Calculated properties

crystal & space group & case & method & work function Φ [eV] \\
\hline
Pd4Cu5 & I4/mmm & (110) surface, 11.3 Å film & BEEF-vdW & 4.98 \\
Y$_{2}$Sc$_{3}$(1 1 0) surface & I4/mmm & 9.5 Å thick & BEEF-vdW & 3.03 \\